harmonic transition-state theory on optB88-vdW//rev-vdW-DF2 gives the reaction AlCpI* → Al(Cp)* + I* on Al/Ir-terminated IrAl(110) (remark: the same calculation in rev-vdW-DF2 missed its lab check on barriers; the saddle has no imaginary mode on a rigid slab; close to its periodic image, so may depend on the cell's size) a base-10 logarithm of the forward reaction rate constant in s⁻¹ at 200 °C of 4.9, a base-10 logarithm of the forward reaction rate constant in s⁻¹ at 300 °C of 6.2, a base-10 logarithm of the forward reaction rate constant in s⁻¹ at 400 °C of 7.1 and a log10 of the reverse rate constant in s⁻¹ at 300 °C, per site at unit coverages of 3.3. transition-state theory on rev-vdW-DF2//r2SCAN+rVV10 gives H2O adsorbed on a full inhibitor layer of (dimethylamino)trimethylsilane (bound by SiMe3(NMe2) → SiC5H14N* + ½ H2; 1.8 per nm²) on pristine Pt(111) (surface cell area 1.67 nm²) (remark: r2SCAN+rVV10 missed its lab check on layers' densities and losses) an activation energy for molecular desorption from the Arrhenius equation at 250 °C of 0.21 eV, a log10[k_des,mol (s⁻¹)] at 150 °C of 12.4 and a log10[k_des,mol (s⁻¹)] at 250 °C of 12.9. DFT-PBEsol predicts that the band of the O-H stretch of OH bonded to Ge (3 modes per cell) at the reacting site before the step O-H* + Hf(NEtMe)4 → O-Hf(NEtMe)3* + HNEtMe on fully passivated Ge(100)-2×1 with one OH on each dimer atom along one side of the row and one H on each along the other (1.3 nm² surface cell) has an intensity-weighted ⟨ν̃_harm⟩ of 3655 cm-1. HSE06-D3(BJ)//r2SCAN+rVV10 gives the ligand transfer F* + CCl4 → Cl* + CFCl3, which hands Cl to a top Ga atom (originally bonded to 3 F and 2 O) on fluorinated (010)-oriented beta-phase Ga2O3, fluorine areal density 11.6×10¹⁴ cm⁻² (1.37 nm² supercell) (remark: r2SCAN+rVV10 missed its lab check on barriers; includes a rearrangement after desorption; the saddle may be that of another motion; the surface is metastable, as it has a lower form) an overall barrier height with desorption, max(E_j − E_i) for state j after state i of 0.59 eV. transition-state theory on optB88-vdW//r2SCAN+rVV10 predicts that MoCl5 adsorbed on a full inhibitor layer of 1,2,4-triazole (bound by triazole → C2H2N3* + ½ H2; 5.6 per nm²), less one molecule per cell, on clean (100) surface of TiN (surface cell area 1.78 nm²) (remark: not checked against measurements; with estimated vibrations) has an activation energy for molecular desorption from the Arrhenius equation at 400 °C of 1.47 eV, a log10[k_des,mol (s⁻¹)] at 250 °C of 5.1, a log10[k_des,mol (s⁻¹)] at 400 °C of 8.3 and a log10[k_des,mol (s⁻¹)] at 550 °C of 10.3. ωB97X-D3(BJ) gives gaseous WI5 (name: tungsten pentaiodide) a ZPE correction of 0.097 eV, a lowest harmonic vibrational frequency of 6 cm-1 and a maximum harmonic vibrational wavenumber of 261 cm-1. r2SCAN+rVV10 predicts that PCl3 adsorbed on bare Mo(110) (coverage 0.89 per nm², reacted: split into P (on Mo) and 3 × Cl (on Mo), 3 P-Cl bonds opened) has a min. d(P–Mo), adsorbate P to surface Mo of 2.37 Å and a min. d(Cl–Mo), adsorbate Cl to surface Mo of 2.46 Å. r2SCAN-D4//ωB97X-D3(BJ) predicts that the gas-phase dissociative electron attachment e⁻ + FeCpCl(CO)2 → FeCp(CO)2 + Cl⁻ (remark: not checked against measurements) has a thermochemical threshold at 0 K of -0.59 eV.